Task: estimate the r2SCAN+rVV10 result for a-Si18.6Al7.8La6.3Sr4.5O62.8 (remark: a learned potential made the glass).
Answer: Cahill-Pohl minimum thermal conductivity at 300 K 0.96 W/(m K), Cahill-Pohl minimum thermal conductivity at high temperature 1.1 W/(m K), longitudinal speed of sound 5.24 km/s and transverse speed of sound 2.93 km/s

Task: estimate the r2SCAN+rVV10 result for amorphous La60Zr40 oxide (remark: a learned potential made the glass).
Answer: harmonic heat capacity (500 K) 0.423 J/(g K) and harmonic heat capacity (600 K) 0.433 J/(g K)

Task: estimate the r2SCAN+rVV10 result for a-Zn34.5Ge5.8Si4.5O55.2 (remark: a learned potential made the glass; this method failed its lab check; its conductivities tend to be low).
Answer: Allen-Feldman thermal conductivity (600 K) 0.788 W/(m K)

Task: estimate the r2SCAN+rVV10 result for a-Al22.4Y19O51.6N7 (remark: a learned potential made the glass).
Answer: harmonic heat capacity (500 K) 0.674 J/(g K) and harmonic heat capacity (600 K) 0.701 J/(g K)